Simulation summary

The neutral point defect V_Al in B3 AlSb (32-atom cell, Sb-rich) was studied in DFT-LDA, where its energy of formation equals 2.51 eV.

The neutral point defect V_Ga (site 2 of 2) in defect chalcopyrite CdGa2S4 [I-4, No. 82] (35-atom cell, from the pure elements) was studied in DFT (PBE), where its energy of formation equals 5.49 eV.

Within DFT (PBE), the neutral point defect Ga_In in hexagonal In2GaAlO6 [P-6m2, No. 187] (30-atom cell, from the pure elements) (remark: doubtful: it includes the strain energy of another functional's geometry) is found to have an energy of formation of -0.98 eV.

The neutral point defect V_As (site 1 of 6) in trigonal InGa4AlAs6 [P3m1, No. 156] (36-atom cell, from the pure elements) was studied in PET-OMat-S (machine-learned potential), where its energy of formation equals 2.97 eV.

The neutral point defect V_Fe in orthorhombic FeSe2 (24-atom cell, Fe-rich) was studied in PET-OMat-S (machine-learned potential), where its energy of formation equals 1.59 eV.

A neutral Hf vacancy (site 5 of 5) in Hf9Zr [P-6m2] (40-atom cell, Zr-rich) was studied in PET-OMat-S (machine-learned potential), where its energy of formation equals 2.34 eV.

Within DFT (PBE), the neutral point defect V_Co (site 1 of 2) in hexagonal TaNbCo6 [P-6m2, No. 187] (24-atom cell, from the pure elements) (remark: doubtful: it includes the strain energy of another functional's geometry) is found to have an energy of formation of 1.71 eV.

Within DFT (PBEsol), the neutral point defect V_Ti (site 2 of 2) in monoclinic HfTi4N5 [C2/m, No. 12] (30-atom cell, from the pure elements) is found to have an energy of formation of 3.34 eV.

Within rev-vdW-DF2, the neutral point defect Zn_Mg in tetragonal MgZnO2 [P-4m2, No. 115] (32-atom cell, from the pure elements) (remark: doubtful: it includes the strain energy of another functional's geometry) is found to have an energy of formation of 2.55 eV.

Within MACE-MPA-0 (machine-learned potential), the neutral point defect V_O (next to 1 Ga and 3 Sc) in rhombohedral ScZnGaO4 [R3m, No. 160] (28-atom cell, from the pure elements) is found to have an energy of formation of 5.68 eV.

The neutral point defect V_O (4-fold site) in tetragonal BaSrNb2O6 [P4/mmm, No. 123] (30-atom cell, from the pure elements) was studied in DFT (PBE), where its energy of formation equals 6.20 eV.

The neutral point defect Rh_i in cubic Rh2Bi [Fm-3m, No. 225] (24-atom cell, Rh-rich) was studied in r2SCAN meta-GGA, where its energy of formation equals 0.11 eV.

Within PET-OMAD-S (machine-learned potential), the neutral point defect V_N in rhombohedral Hf2CN [R-3m, No. 166] (32-atom cell, from the pure elements) is found to have an energy of formation of 3.94 eV.

Within PBE+D3(BJ), a neutral O interstitial in MgO [F-43m] (32-atom cell, O-rich) (remark: doubtful: it includes the strain energy of another functional's geometry) is found to have an energy of formation of 1.53 eV.

Within MACE-MPA-0 (machine-learned potential), the neutral point defect V_C (5-fold site) in rhombohedral Al4C3 (under +1.5% of biaxial strain in the (0001) plane, 49-atom cell, Al-rich) is found to have an energy of formation of 0.72 eV.

The neutral point defect V_O in cubic TiSiO4 [F-43m, No. 216] (24-atom cell, from the pure elements) was studied in DFT (PBEsol) (remark: doubtful), where its energy of formation equals 5.80 eV.

Within DFT (PBEsol), the neutral point defect V_Ge (site 3 of 3) in trigonal Sn5SiGe6 [P31m, No. 157] (36-atom cell, from the pure elements) (remark: doubtful: it includes the strain energy of another functional's geometry) is found to have an energy of formation of 2.14 eV.

The neutral point defect V_O (next to 1 Cd and 3 Mn) in hexagonal Cd2Mn3O8 [P63mc, No. 186] (26-atom cell, from the pure elements) was studied in DFT (PBE), where its energy of formation equals 3.74 eV.

A neutral Ga vacancy in InGaO3 [R3c] (40-atom cell, from the pure elements) was studied in SevenNet-0 (machine-learned potential), where its energy of formation equals 8.20 eV.

Within r2SCAN meta-GGA, the neutral point defect V_O (site 1 of 6) in monoclinic InGa3O6 [Cm, No. 8] (30-atom cell, from the pure elements) is found to have an energy of formation of 4.63 eV.

The neutral point defect V_Zr (site 1 of 2) in orthorhombic Zr3GeO8 [Cmmm, No. 65] (24-atom cell, from the pure elements) was studied in DFT (PBEsol), where its energy of formation equals 15.99 eV.

Within PET-OMat-S+D3(BJ) (machine-learned potential), a neutral Mo vacancy (next to 6 Se) in WMoS2Se2 [P3m1] (36-atom cell, from the pure elements) is found to have an energy of formation of 4.67 eV.

The neutral point defect O_i in monoclinic IrPtPd2Si4 [Pm, No. 6] (32-atom cell, from the pure elements) was studied in vdW-DF2 (remark: doubtful: it includes the strain energy of another functional's geometry), where its energy of formation equals -0.52 eV.

Within r2SCAN meta-GGA, the neutral point defect V_N (site 2 of 2) in monoclinic YSc2Al3N6 [C2/m, No. 12] (36-atom cell, from the pure elements) (remark: doubtful: it includes the strain energy of another functional's geometry) is found to have an energy of formation of 4.29 eV.

The neutral point defect H_i in tetragonal CaPbMo2O8 [I-4, No. 82] (24-atom cell, from the pure elements) was studied in r2SCAN+rVV10 (remark: doubtful: it includes the strain energy of another functional's geometry), where its energy of formation equals 1.01 eV.

The neutral point defect O_i in rutile IrO2 (24-atom cell, O-rich) was studied in r2SCAN meta-GGA, where its energy of formation equals 3.68 eV.

The neutral point defect Ti_i in rhombohedral TiCoGe2Si2 [R3m, No. 160] (24-atom cell, from the pure elements) was studied in PET-OMat-S (machine-learned potential), where its energy of formation equals -0.31 eV.

The neutral point defect Sn_Ge (next to 1 Ge and 3 Sn) in hexagonal SnGe3 [P63mc, No. 186] (32-atom cell, Ge-rich) was studied in rSCAN (remark: doubtful: it includes the strain energy of another functional's geometry), where its energy of formation equals 0.27 eV.

Within rVV10, the neutral point defect V_Au in trigonal AuSb2GaTe5 [P3m1, No. 156] (36-atom cell, from the pure elements) is found to have an energy of formation of 0.31 eV.

Within PET-OMat-S (machine-learned potential), a neutral H interstitial in SnSiO4 [C2221] (24-atom cell, from the pure elements) is found to have an energy of formation of 0.45 eV.

Within DFT (PBE), a neutral O vacancy (site 1 of 3) in HfTi3O8 [Cmmm] (24-atom cell, from the pure elements) (remark: doubtful: it includes the strain energy of another functional's geometry) is found to have an energy of formation of 4.68 eV.

Within r2SCAN meta-GGA, the neutral point defect In_Tl in tetragonal TlInTe2 (32-atom cell, from the pure elements) is found to have an energy of formation of 0.43 eV.